Simulation summary

When a dilute Ga solute in NbB3 (C2/c) is calculated with r²SCAN, the E_sol(Ga_Nb) is 1.84 eV, the enthalpy of solution of Ga substituting for Nb at the solubility limit is 1.84 eV and the ΔV per Ga-for-Nb substitution is -0.4 Å³.